formula, functional, remark, harmonic free energy of adsorption at 10 Pa (200 °C) [eV], harmonic free energy of adsorption at 10 Pa (300 °C) [eV], harmonic free energy of adsorption at 10 Pa (400 °C) [eV]
CH3I/Mo(111) adsorption system, r2SCAN+rVV10//rev-vdW-DF2, the same calculation in rev-vdW-DF2 missed its lab check on binding energies, -0.24, -0.02, 0.19